First-principles data

At the optB88-vdW level, Ti3CN2 (space group P-3m1) shows a N(E) within ~0.2 eV of E_F of 0.394 states/eV per atom.
According to GGA-PBE, the (11-20) surface of TiSnSe (space group P3m1) (8.4 Å film) has a N(E) within ~0.2 eV of E_F of 0.836 states/eV per atom.